Calculated properties

According to r2SCAN ΔSCF on r2SCAN+rVV10 geometries, a surface Co atom (bonded to 9 Co, and to Br of the adsorbate; 0.1 Å above the adsorbate-free surface's top heavy atom; one of 3 alike) beside reacted HBr (split into Br (on Co) and H (on Co)) on Co(0001) (clean surface) (adsorbate coverage of 1.19 per nm²) (remark: other products may be lower; about the mean of a spin-split line) has a Co 2p3/2 binding energy shift relative to the substrate peak of -0.15 eV, an initial-state contribution to the Co 2p3/2 core-level shift relative to the substrate peak of -0.18 eV and a final-state component of the Co 2p3/2 CLS (referenced to the substrate line) of 0.03 eV.